DFT results

Task: estimate the transition-state theory with Eckart tunneling on PBE0-D3(BJ)//ωB97X-D3(BJ) result for the gas-phase reaction HfCpCl3 + cyclo[OSiH2OSiH2OSiH2] → Hf(OSiH2OSiH2OSiH2(cyclo[CHCHCHCHCH]))Cl3 (second reactant: a molecular model of a siloxane ring of three Si; surface modeled: silica) (remark: not checked against measurements).
Answer: log10 of the high-pressure-limit rate constant (cm³ molecule⁻¹ s⁻¹) at 100 °C -40.9, log10 of the high-pressure-limit rate constant (cm³ molecule⁻¹ s⁻¹) at 200 °C -35.7, log10 of the high-pressure-limit rate constant (cm³ molecule⁻¹ s⁻¹) at 300 °C -32.2 and log10 of the high-pressure-limit rate constant (cm³ molecule⁻¹ s⁻¹) at 400 °C -29.7

Q: What does transition-state theory with Eckart tunneling on ωB97M-V//ωB97X-D3(BJ) give for the gas-phase silylation reaction HfCl4 + SiH4 → Hf(SiH3)Cl3 + HCl (remark: not checked against measurements)?
A: The log10 of the high-pressure-limit rate constant (cm³ molecule⁻¹ s⁻¹) at 100 °C is -41.2, the log10 of the high-pressure-limit rate constant (cm³ molecule⁻¹ s⁻¹) at 200 °C is -35.0, the log10 of the high-pressure-limit rate constant (cm³ molecule⁻¹ s⁻¹) at 300 °C is -31.0 and the log10 of the high-pressure-limit rate constant (cm³ molecule⁻¹ s⁻¹) at 400 °C is -28.1.

Q: What does transition-state theory with Eckart tunneling on CCSD(T)//ωB97X-D3(BJ) give for the homogeneous gas-phase protolytic reaction between MoO2Br2 and CH3OH producing MoO2(CH3O)Br and HBr (remark: the same calculation in ωB97M-V missed its lab check on rates; its basis overbinds saddles with such heavy atoms, so the barrier is probably too low)?
A: The log10 of the high-pressure-limit rate constant (cm³ molecule⁻¹ s⁻¹) at 100 °C is -19.0, the log10 of the high-pressure-limit rate constant (cm³ molecule⁻¹ s⁻¹) at 200 °C is -18.0, the log10 of the high-pressure-limit rate constant (cm³ molecule⁻¹ s⁻¹) at 300 °C is -17.3 and the log10 of the high-pressure-limit rate constant (cm³ molecule⁻¹ s⁻¹) at 400 °C is -16.8.

Task: estimate the transition-state theory with Eckart tunneling on r2SCAN-D4//ωB97X-D3(BJ) result for the gas-phase protolysis WOCl4 + N2H4 → WO(NH2NH)Cl3 + HCl (remark: the same calculation in ωB97M-V missed its lab check on rates; overstated, as the saddle lies below the reactants).
Answer: log10 of the high-pressure-limit rate constant (cm³ molecule⁻¹ s⁻¹) at 100 °C -12.8, log10 of the high-pressure-limit rate constant (cm³ molecule⁻¹ s⁻¹) at 200 °C -13.2, log10 of the high-pressure-limit rate constant (cm³ molecule⁻¹ s⁻¹) at 300 °C -13.4 and log10 of the high-pressure-limit rate constant (cm³ molecule⁻¹ s⁻¹) at 400 °C -13.5

Task: estimate the transition-state theory with Eckart tunneling on PBE0-D3(BJ)//ωB97X-D3(BJ) result for the gas-phase silylation reaction TaCl5 + SiH4 → Ta(SiH3)Cl4 + HCl (remark: not checked against measurements).
Answer: log10 of the high-pressure-limit rate constant (cm³ molecule⁻¹ s⁻¹) at 100 °C -30.8, log10 of the high-pressure-limit rate constant (cm³ molecule⁻¹ s⁻¹) at 200 °C -26.9, log10 of the high-pressure-limit rate constant (cm³ molecule⁻¹ s⁻¹) at 300 °C -24.3 and log10 of the high-pressure-limit rate constant (cm³ molecule⁻¹ s⁻¹) at 400 °C -22.4

Q: What does transition-state theory with Eckart tunneling on r2SCAN-D4//ωB97X-D3(BJ) give for the gas-phase reaction Mo(MeCp)(CO)(NO) + Si(OH)(NH2)3 → MoH(OSi(NH2)3)(MeCp)(CO)(NO) (second reactant: a molecular model of a silanol on nitride; surface modeled: silicon nitride) (remark: not checked against measurements; overstated, as the saddle lies below the reactants)?
A: The log10 of the high-pressure-limit rate constant (cm³ molecule⁻¹ s⁻¹) at 100 °C is -10.3, the log10 of the high-pressure-limit rate constant (cm³ molecule⁻¹ s⁻¹) at 200 °C is -11.6, the log10 of the high-pressure-limit rate constant (cm³ molecule⁻¹ s⁻¹) at 300 °C is -12.4 and the log10 of the high-pressure-limit rate constant (cm³ molecule⁻¹ s⁻¹) at 400 °C is -13.0.

Task: estimate the transition-state theory with Eckart tunneling on r2SCAN-D4//ωB97X-D3(BJ) result for the gas-phase oxidative insertion of Ir(Me-amd)(CO)2 into NH3 to form IrH(Me-amd)(NH2)(CO)2 (Me-amd: N,N'-dimethylacetamidinate) (remark: the same calculation in ωB97M-V missed its lab check on rates; may be far slower at low pressure).
Answer: log10 of the high-pressure-limit rate constant (cm³ molecule⁻¹ s⁻¹) at 100 °C -31.7, log10 of the high-pressure-limit rate constant (cm³ molecule⁻¹ s⁻¹) at 200 °C -28.0, log10 of the high-pressure-limit rate constant (cm³ molecule⁻¹ s⁻¹) at 300 °C -25.5 and log10 of the high-pressure-limit rate constant (cm³ molecule⁻¹ s⁻¹) at 400 °C -23.6

Q: What does transition-state theory with Eckart tunneling on ωB97M-V//ωB97X-D3(BJ) give for the gas-phase silylation reaction NbI5 + SiH4 → Nb(SiH3)I4 + HI (remark: not checked against measurements)?
A: The log10 of the high-pressure-limit rate constant (cm³ molecule⁻¹ s⁻¹) at 100 °C is -26.2, the log10 of the high-pressure-limit rate constant (cm³ molecule⁻¹ s⁻¹) at 200 °C is -23.5, the log10 of the high-pressure-limit rate constant (cm³ molecule⁻¹ s⁻¹) at 300 °C is -21.7 and the log10 of the high-pressure-limit rate constant (cm³ molecule⁻¹ s⁻¹) at 400 °C is -20.4.

Task: estimate the transition-state theory with Eckart tunneling on CCSD(T)//ωB97X-D3(BJ) result for the bimolecular oxidative-addition reaction between Ni(CO)3(g) and H2(g) producing NiH2(CO)3(g) (remark: the same calculation in ωB97M-V missed its lab check on rates; a large T1 diagnostic; may be far slower at low pressure; its basis overbinds saddles with such heavy atoms, so the barrier is probably too low).
Answer: log10 of the high-pressure-limit rate constant (cm³ molecule⁻¹ s⁻¹) at 100 °C -31.2, log10 of the high-pressure-limit rate constant (cm³ molecule⁻¹ s⁻¹) at 200 °C -27.1, log10 of the high-pressure-limit rate constant (cm³ molecule⁻¹ s⁻¹) at 300 °C -24.4 and log10 of the high-pressure-limit rate constant (cm³ molecule⁻¹ s⁻¹) at 400 °C -22.4

Q: What does transition-state theory with Eckart tunneling on r2SCAN-D4//ωB97X-D3(BJ) give for the gas-phase reaction HF + Si(NH2)4 → NH3 + SiF(NH2)3 (second reactant: a molecular model of an amino group; surface modeled: silicon nitride) (remark: not checked against measurements; part of the path wasn't followed, so the barrier may be higher; overstated, as the saddle lies below the reactants)?
A: The log10 of the high-pressure-limit rate constant (cm³ molecule⁻¹ s⁻¹) at 100 °C is -12.3, the log10 of the high-pressure-limit rate constant (cm³ molecule⁻¹ s⁻¹) at 200 °C is -12.5, the log10 of the high-pressure-limit rate constant (cm³ molecule⁻¹ s⁻¹) at 300 °C is -12.6 and the log10 of the high-pressure-limit rate constant (cm³ molecule⁻¹ s⁻¹) at 400 °C is -12.7.

Q: What does transition-state theory with Eckart tunneling on r2SCAN-D4//ωB97X-D3(BJ) give for the insertion reaction MoO2Br2 + SiF2 → MoO2(SiBrF2)Br in the gas phase (remark: the same calculation in ωB97M-V missed its lab check on rates; a lower saddle may exist; part of the path wasn't followed, so the barrier may be higher; may be far slower at low pressure)?
A: The log10 of the high-pressure-limit rate constant (cm³ molecule⁻¹ s⁻¹) at 100 °C is -14.4, the log10 of the high-pressure-limit rate constant (cm³ molecule⁻¹ s⁻¹) at 200 °C is -14.4, the log10 of the high-pressure-limit rate constant (cm³ molecule⁻¹ s⁻¹) at 300 °C is -14.4 and the log10 of the high-pressure-limit rate constant (cm³ molecule⁻¹ s⁻¹) at 400 °C is -14.4.

Task: estimate the transition-state theory with Eckart tunneling on PW6B95-D3(BJ)//ωB97X-D3(BJ) result for the bimolecular oxidative-addition reaction between IrH(CO)3(g) and H2O(g) producing IrH2(OH)(CO)3(g) (remark: the same calculation in ωB97M-V missed its lab check on rates; may be far slower at low pressure).
Answer: log10 of the high-pressure-limit rate constant (cm³ molecule⁻¹ s⁻¹) at 100 °C -33.8, log10 of the high-pressure-limit rate constant (cm³ molecule⁻¹ s⁻¹) at 200 °C -29.6, log10 of the high-pressure-limit rate constant (cm³ molecule⁻¹ s⁻¹) at 300 °C -26.7 and log10 of the high-pressure-limit rate constant (cm³ molecule⁻¹ s⁻¹) at 400 °C -24.7

Q: What does transition-state theory with Eckart tunneling on PBE0-D3(BJ)//ωB97X-D3(BJ) give for the homogeneous gas-phase protolytic reaction between SiBr4 and CH3OH producing SiBr3OCH3 and HBr (remark: the same calculation in ωB97M-V missed its lab check on rates)?
A: The log10 of the high-pressure-limit rate constant (cm³ molecule⁻¹ s⁻¹) at 100 °C is -22.3, the log10 of the high-pressure-limit rate constant (cm³ molecule⁻¹ s⁻¹) at 200 °C is -20.6, the log10 of the high-pressure-limit rate constant (cm³ molecule⁻¹ s⁻¹) at 300 °C is -19.4 and the log10 of the high-pressure-limit rate constant (cm³ molecule⁻¹ s⁻¹) at 400 °C is -18.6.

Q: What does transition-state theory with Eckart tunneling on r2SCAN-D4//ωB97X-D3(BJ) give for the gas-phase reaction HfI4 + cyclo[CH2SiH2CH2SiH2] → Hf(CH2SiH2CH2SiH2I)I3 (second reactant: a molecular model of a carbosilane ring of two Si; surface modeled: a low-k organosilicate) (remark: not checked against measurements; another of the model's groups binds in the highest saddle, which may lie too low)?
A: The log10 of the high-pressure-limit rate constant (cm³ molecule⁻¹ s⁻¹) at 100 °C is -29.4, the log10 of the high-pressure-limit rate constant (cm³ molecule⁻¹ s⁻¹) at 200 °C is -26.4, the log10 of the high-pressure-limit rate constant (cm³ molecule⁻¹ s⁻¹) at 300 °C is -24.4 and the log10 of the high-pressure-limit rate constant (cm³ molecule⁻¹ s⁻¹) at 400 °C is -23.0.

Task: estimate the transition-state theory with Eckart tunneling on PW6B95-D3(BJ)//ωB97X-D3(BJ) result for the gas-phase formation of ZnHCl and SiH3SiH2Cl from ZnCl2 and Si2H6 via ligand exchange (remark: not checked against measurements).
Answer: log10 of the high-pressure-limit rate constant (cm³ molecule⁻¹ s⁻¹) at 100 °C -25.2, log10 of the high-pressure-limit rate constant (cm³ molecule⁻¹ s⁻¹) at 200 °C -22.7, log10 of the high-pressure-limit rate constant (cm³ molecule⁻¹ s⁻¹) at 300 °C -21.0 and log10 of the high-pressure-limit rate constant (cm³ molecule⁻¹ s⁻¹) at 400 °C -19.8

Q: What does transition-state theory with Eckart tunneling on r2SCAN-D4//ωB97X-D3(BJ) give for the gas-phase addition MoO2Cl2 + SiH4 → Mo(SiH3O)(OH)Cl2 (remark: not checked against measurements; needs a change of spin, so may be far slower; may be far slower at low pressure; a path in another spin may be far faster)?
A: The common logarithm of the limiting high-pressure second-order rate constant in cm³/(molecule·s) at 100 °C via the singlet pathway is -34.4, the common logarithm of the limiting high-pressure second-order rate constant in cm³/(molecule·s) at 200 °C via the singlet pathway is -30.1, the common logarithm of the limiting high-pressure second-order rate constant in cm³/(molecule·s) at 300 °C via the singlet pathway is -27.2 and the common logarithm of the limiting high-pressure second-order rate constant in cm³/(molecule·s) at 400 °C via the singlet pathway is -25.1.

Q: What does transition-state theory with Eckart tunneling on r2SCAN-D4//ωB97X-D3(BJ) give for the bimolecular oxidative-addition reaction between Rh(CH2CHCH2)(CO)(g) and Si2H6(g) producing Rh(CH2CHCH2)(SiH3)2(CO)(g) (remark: the same calculation in ωB97M-V missed its lab check on rates; in ωB97M-V at 300 °C it's limited by collisions, so only an upper bound; overstated, as the saddle lies below the reactants; may be far slower at low pressure)?
A: The log10 of the high-pressure-limit rate constant (cm³ molecule⁻¹ s⁻¹) at 100 °C is -9.5, the log10 of the high-pressure-limit rate constant (cm³ molecule⁻¹ s⁻¹) at 200 °C is -9.4, the log10 of the high-pressure-limit rate constant (cm³ molecule⁻¹ s⁻¹) at 300 °C is -9.4 and the log10 of the high-pressure-limit rate constant (cm³ molecule⁻¹ s⁻¹) at 400 °C is -9.4.

Q: What does transition-state theory with Eckart tunneling on PBE0-D3(BJ)//ωB97X-D3(BJ) give for the gas-phase reaction Hf(MeCp)2(CH3)2 + HOSiH2OSiH2OH → Hf(OSiH2OSiH2OH)(MeCp)(CH3)2 + MeCpH (path: direct proton transfer from the second OH; second reactant: a molecular model of a pair of neighbouring silanols; surface modeled: silica; MeCpH: 1-methylcyclopentadiene) (remark: not checked against measurements; part of the path wasn't followed, so the barrier may be higher)?
A: The log10 of the high-pressure-limit rate constant (cm³ molecule⁻¹ s⁻¹) at 100 °C is -27.7, the log10 of the high-pressure-limit rate constant (cm³ molecule⁻¹ s⁻¹) at 200 °C is -25.6, the log10 of the high-pressure-limit rate constant (cm³ molecule⁻¹ s⁻¹) at 300 °C is -24.2 and the log10 of the high-pressure-limit rate constant (cm³ molecule⁻¹ s⁻¹) at 400 °C is -23.1.

Task: estimate the transition-state theory with Eckart tunneling on CCSD(T)//ωB97X-D3(BJ) result for the homogeneous gas-phase protolytic reaction between SiHCl3 and HCl producing SiCl4 and H2 (remark: the same calculation in ωB97M-V missed its lab check on rates).
Answer: log10 of the high-pressure-limit rate constant (cm³ molecule⁻¹ s⁻¹) at 100 °C -39.5, log10 of the high-pressure-limit rate constant (cm³ molecule⁻¹ s⁻¹) at 200 °C -33.9, log10 of the high-pressure-limit rate constant (cm³ molecule⁻¹ s⁻¹) at 300 °C -30.2 and log10 of the high-pressure-limit rate constant (cm³ molecule⁻¹ s⁻¹) at 400 °C -27.6

Task: estimate the transition-state theory with Eckart tunneling on CCSD(T)//ωB97X-D3(BJ) result for H + RhH(CO)4 → H2 + Rh(CO)4 (abstraction, gas phase) (remark: not checked against measurements; its basis overbinds saddles with such heavy atoms, so the barrier is probably too low).
Answer: log10 of the high-pressure-limit rate constant (cm³ molecule⁻¹ s⁻¹) at 100 °C -10.6, log10 of the high-pressure-limit rate constant (cm³ molecule⁻¹ s⁻¹) at 200 °C -10.5, log10 of the high-pressure-limit rate constant (cm³ molecule⁻¹ s⁻¹) at 300 °C -10.4 and log10 of the high-pressure-limit rate constant (cm³ molecule⁻¹ s⁻¹) at 400 °C -10.3

Q: What does transition-state theory with Eckart tunneling on PW6B95-D3(BJ)//ωB97X-D3(BJ) give for the gas-phase protolysis MoCp(CO)2(NO) + CH3OH → Mo(CH3O)(CO)2(NO) + CpH (remark: the same calculation in ωB97M-V missed its lab check on rates)?
A: The log10 of the high-pressure-limit rate constant (cm³ molecule⁻¹ s⁻¹) at 100 °C is -33.5, the log10 of the high-pressure-limit rate constant (cm³ molecule⁻¹ s⁻¹) at 200 °C is -29.5, the log10 of the high-pressure-limit rate constant (cm³ molecule⁻¹ s⁻¹) at 300 °C is -26.9 and the log10 of the high-pressure-limit rate constant (cm³ molecule⁻¹ s⁻¹) at 400 °C is -25.0.

Q: What does transition-state theory with Eckart tunneling on PW6B95-D3(BJ)//ωB97X-D3(BJ) give for the gas-phase oxygen atom transfer reaction WO2Cl2 + CO → WOCl2 + CO2 (remark: the same calculation in ωB97M-V missed its lab check on rates; needs a change of spin, so may be far slower; strong spin-orbit coupling is left out)?
A: The common logarithm of the limiting high-pressure second-order rate constant in cm³/(molecule·s) at 100 °C via the singlet pathway is -27.8, the common logarithm of the limiting high-pressure second-order rate constant in cm³/(molecule·s) at 200 °C via the singlet pathway is -24.8, the common logarithm of the limiting high-pressure second-order rate constant in cm³/(molecule·s) at 300 °C via the singlet pathway is -22.8 and the common logarithm of the limiting high-pressure second-order rate constant in cm³/(molecule·s) at 400 °C via the singlet pathway is -21.4.

Q: What does transition-state theory with Eckart tunneling on r2SCAN-D4//ωB97X-D3(BJ) give for the homogeneous gas-phase protolytic reaction between MoOCl4 and HCOOH producing MoO(HCOO)Cl3 and HCl (remark: the same calculation in ωB97M-V missed its lab check on rates; overstated, as the saddle lies below the reactants)?
A: The log10 of the high-pressure-limit rate constant (cm³ molecule⁻¹ s⁻¹) at 100 °C is -13.1, the log10 of the high-pressure-limit rate constant (cm³ molecule⁻¹ s⁻¹) at 200 °C is -13.2, the log10 of the high-pressure-limit rate constant (cm³ molecule⁻¹ s⁻¹) at 300 °C is -13.2 and the log10 of the high-pressure-limit rate constant (cm³ molecule⁻¹ s⁻¹) at 400 °C is -13.2.

Q: What does transition-state theory with Eckart tunneling on ωB97M-V//ωB97X-D3(BJ) give for the gas-phase reaction Ru(C2H5)Cp(CO)2 + HOSiH2OSiH2OH → Ru(OSiH2OSiH2OH)Cp(CO)2 + C2H6 (second reactant: a molecular model of a pair of neighbouring silanols; surface modeled: silica) (remark: not checked against measurements; a proton relay through the neighboring OH wasn't searched, and can be far lower; a lower saddle may exist)?
A: The log10 of the high-pressure-limit rate constant (cm³ molecule⁻¹ s⁻¹) at 100 °C is -34.6, the log10 of the high-pressure-limit rate constant (cm³ molecule⁻¹ s⁻¹) at 200 °C is -30.9, the log10 of the high-pressure-limit rate constant (cm³ molecule⁻¹ s⁻¹) at 300 °C is -28.4 and the log10 of the high-pressure-limit rate constant (cm³ molecule⁻¹ s⁻¹) at 400 °C is -26.7.